DFT results

We ran HSE06 on Ta3W3Ti2 in Immm and found that its formation energy is 0.0 eV/atom.
We ran WC on In₃Lu₄Ga in P4/mmm (remark: doubtful: it includes the strain energy of another functional's geometry) and found that its formation energy is -0.5 eV/atom.
We ran MACE-MPA-0 (machine-learned potential) on MgLa₂HfO₆ in R-3 and found that its formation energy is -3.5 eV/atom.
We ran r2SCAN+D3(BJ) on AlSeF in C2/m and found that its formation energy is -2.1 eV/atom.